Simulation summary

In2O3 (space group Ia-3) with 6.25% of the In atoms replaced by Se (1.9×10²¹ cm⁻³) (periodic array of neutral dopants, site beside 6 O, at the undoped r2SCAN lattice, site symmetry 1, no spin-orbit coupling) was studied in LAK on r2SCAN geometries (remark: not checked against measurements; another form is close in energy, and other methods may prefer it), where its Fermi level position above the CBM (pristine host, same electron density, compensating jellium) equals 1.660 eV.

the Cl adatom on freestanding 1L-WS2 (2H, biaxial strain ε = +2%) was studied in r2SCAN+rVV10 (remark: not checked against measurements), where its binding energy of the free neutral atom to the sheet (positive if bound) equals 0.83 eV.

Within r2SCAN+rVV10, a bilayer of WSiGeN4 (N-Si-N-W-N-Ge-N from the bottom) on WSiGeN4 (N-Ge-N-W-N-Si-N from the bottom) with its upper layer shifted 5/6 of the cell's long diagonal from AbBcBbA AcCbCcA stacking (sites lettered from the bottom, anions in capitals, AbBcBbA BaAcAaB is at 1/3) (remark: not checked against measurements) is found to have a ΔE relative to AbBcBbA BaAcAaB stacking of 71.52 meV per unit cell and an interlayer separation measured between the facing planes of atoms of 3.290 Å.

Within LAK ΔSCF on r2SCAN geometries, an O atom (bonded to 2 Ti at 1.92 to 2.11 Å and 1 Hf at 2.07 Å; 2.9 Å from the defect's centre; 1.8 Å into the monoclinic HfO2(010) from the electrode's outer plane) at N on O's site (1.5 Å into the monoclinic HfO2(010) from the electrode's outer plane) in a stack of monoclinic HfO2(010) between TiN(001) electrodes with 7.5 more O per nm² (remark: atoms' shifts narrowly missed their lab check; one small model of the interface; includes a wider rearrangement of the stack) is found to have an O 1s binding energy shift with respect to the same atom without the defect of -0.71 eV.